DFT results

ternary skutterudite Ge3Ir2Se3 [R-3], (31-42) face; r2SCAN; surface energy 1.18 J/m²